| crystal | space group | case | functional | result |
|---|---|---|---|---|
| Ti2GeN | P63/mmc | - | DFT (r2SCAN) | computed band gap 0.0 eV |
| Sc2O2Se | P-3m1 | temperature: 300 | Boltzmann equation in r²SCAN | mean lattice thermal conductivity at 300 K by the Boltzmann equation in r2SCAN 12.11 W/(m K); lattice thermal conductivity in its worst direction at 300 K by the Boltzmann equation in r2SCAN 10.92 W/(m K); ratio of the best direction's lattice thermal conductivity to the worst's at 300 K by the Boltzmann equation in r2SCAN 1.16; mean width of the phonons, as a share of their frequency, in r2SCAN at 300 K 1.5 %; share of the lattice thermal conductivity that is tunnelling between modes at 300 K by the Boltzmann equation in r2SCAN 1.31 % |
| Hf3ZrO8 | I-42m | - | DFT (r2SCAN) | density 9.37 g/cm³; energy above competing phases 43 meV/atom; cohesive energy 7.70 eV/atom |
| lead tetraborate | Pmn21 | - | a photodiode's simulation (drift-diffusion, with HSE06's gap and AMSET on r²SCAN's bands) | bandwidth-efficiency product 0.00 GHz; quantum efficiency at 580 nm 0.00 % |